First-principles data

We ran r2SCAN on interstitial Na in alpha-quartz SiO2 (space group P3221) (net spin 1 μB at charge 0 and 0 μB at charge -1, in a metastable form at charge 0) (remark: one charge is never the lowest (negative U); this method missed its lab check) and found that its transition level above valence band (0/-1) is 4.59 eV and its transition level below conduction band (0/-1) is 2.02 eV.
We ran DD-r2SCAN on Sb_Si–Au_Si in c-silicon (total magnetic moment 2 μB for q = 0 and 1 μB for q = -1) (remark: the spin is unsure) and found that its transition level above valence band (0/-1) is 0.77 eV and its transition level below conduction band (0/-1) is 0.38 eV.
We ran CCSD(T)//PBE0-D3(BJ) on the gas-phase reaction C2H4 → C2H2 + H2 (remark: not checked against measurements) and found that its reaction enthalpy at 298 K is 177.7 kJ/mol.
We ran r2SCAN on interstitial F at the coincidence interface of Si-terminated CoSi2(111) with Ta-terminated WC-type TaN(0001) (one solute atom per 0.86 nm², matched at 7:12 surface cells, rotated by 10.9°, TaN strained by -2.2% and -2.2%) (remark: this method missed its lab check; an idealized interface, with no sites tried inside the TaN; the conductor would break within itself first) and found that its Rice-Wang change in the work of separation per solute atom (negative if embrittling) (solute on the CoSi2 fracture surface) is -2.18 eV and its change in the work of separation per area (solute on the CoSi2 fracture surface) is -0.41 J/m².
We ran ωB97M-V//ωB97X-D3(BJ) on the gas-phase dissociative ionization e⁻ + Mo(O)MeCl → MoMeCl + O⁺ + 2 e⁻ (remark: not checked against measurements) and found that its thermochemical threshold energy at 0 K is 20.33 eV.
When H2O adsorbed on a full inhibitor layer of acetylacetone (enol) (bound by Hacac + OH* → C5H7O2* + H2O; 4.1 per nm²) on amorphous MoO3 with 4.1 OH per nm² (a model of molybdenum's native oxide) (1.46 nm² cell) is calculated with optB88-vdW//r2SCAN+rVV10 (remark: r2SCAN+rVV10 missed its lab check on layers' densities and losses; includes a rearrangement of the surface; one patch of a glass that a learned potential made; the inhibitor has turned some surface atoms into loose molecules, and may etch), the molecular adsorption energy (negative if bound) is -0.92 eV.
We ran transition-state theory with Eckart tunneling on ωB97M-V//ωB97X-D3(BJ) on the gas-phase ligand exchange SiHCl3 + BCl3 → SiCl4 + BHCl2 (remark: not checked against measurements) and found that its log10 of the reaction probability per collision (100 °C, high-pressure limit) is -21.8, its log10 of the reaction probability per collision (200 °C, high-pressure limit) is -18.3, its log10 of the reaction probability per collision (300 °C, high-pressure limit) is -16.0 and its log10 of the reaction probability per collision (400 °C, high-pressure limit) is -14.4.
When CO adsorbed on Ni/Si-terminated NiSi(111) precovered with 13.0 Si per nm² (1.16 nm² cell) is calculated with optB88-vdW//rev-vdW-DF2 (remark: the same calculation in rev-vdW-DF2 missed its lab check on clean surfaces), the adsorption energy (negative if bound) is -0.29 eV and the change in adsorption energy from the clean surface (positive if weaker) is 0.69 eV.